DFT results

r²SCAN+rVV10 run on methylated a-SiO2 slab modeling SiOCH, bearing 2.8 Si-CH3 groups and 1.4 OH groups per nm², reaction Ru(C6H6)(chd) → Ru(C6H6)* + chd (with further changes of bonds; Ru(C6H6)(chd) = (benzene)(1,3-cyclohexadiene)ruthenium), 1.45 nm² cell (remark: one patch of a glass that a learned potential made; other bonds change too; the slab may have a lower form) finished: Bader partial charge on the reacting O atom in the transition-state structure = -1.42 e, Bader partial charge on the reacting Ru atom in the transition-state structure = 0.70 e